Simulation summary

B1 Pd3 Zr1 (Pm-3m)
functional: GAM
density of states within about 0.2 eV of the Fermi energy: 0.999 states/eV per atom
G$_H$: 44.31 GPa
isotropic Young's modulus in the Voigt–Reuss–Hill (VRH) scheme: 122.1 GPa
second-order elastic constant C$_{11}$: 288.6 GPa
second-order elastic constant C$_{12}$: 105.5 GPa
second-order elastic constant C$_{44}$: 25.97 GPa

Cl (Cmce), at 4 GPa
functional: HISS
computed electronic band gap: 4.95 eV

Al2 As1 In1 P1 Sb1 (C2)
functional: HSE06
mean atomic volume: 25.7 Å3/atom

Al1 Ni2 (Cmc2$_1$)
functional: rMS-RPBEl
enthalpy of formation: -0.33 eV atom⁻¹

Pd5 Ru1 Si4 Ta2 (I4/mmm)
functional: PBEsol
remark: doubtful: the cell and its end members may not have kept one structure
formation energy referenced to the P4/mmm phases of TaRu$_3$Si$_2$ and TaPd$_3$Si$_2$: 19.15 meV/atom

Au1 Ni4 Sc1 (F-43m)
functional: PET-MAD-S 1.6 (machine-learned potential)
lowest ω$_{opt}$(Γ) (< 0 if imaginary): 118.7 1/cm

As4 Au2 Ba3 Zn2 (P-3m1), -1.5% [1-100] uniaxial strain
functional: SevenNet-l3i5 (machine-learned potential)
remark: without LO-TO splitting
ω$_{max}$(Γ): 164 1/cm

SrIrGe3 (Fmm2)
functional: optB86b-vdW
density of states within about 0.4 eV of the Fermi energy: 0.378 states/eV per atom

Ga1 Pt2 Sc1 (P6$_3$/mmc)
functional: PET-MAD-S 1.6 (machine-learned potential)
B$_0$: 151 GPa

FeRhPt4 (Amm2)
functional: HISS
magnetic moment per atom: 1.15 μB per atom

Au2 Ti1 Zn1 (P4/mmm)
functional: LDA
remark: doubtful: it includes the strain energy of another functional's geometry
enthalpy of formation: -0.37 eV atom⁻¹

AlFeO3 (Amm2)
functional: mBEEF
remark: not the ground state
highest spin moment of any atom: 4.094 Bohr magnetons